{"formula": "H interstitial in amorphous In-Zn-O (In:Zn = 5:1)", "case": "174-atom sample no. 3", "xc": "r2SCAN + transition-state theory", "remark": "a learned potential made the glass; not checked against measurements", "ratio of the proton's diffusivity to the deuteron's (at 100 °C)": 3.3, "ratio of the proton's diffusivity to the deuteron's (at 200 °C)": 2.2, "ratio of the proton's diffusivity to the deuteron's (at 300 °C)": 1.8, "ratio of the proton's diffusivity to the deuteron's (at 400 °C)": 1.6}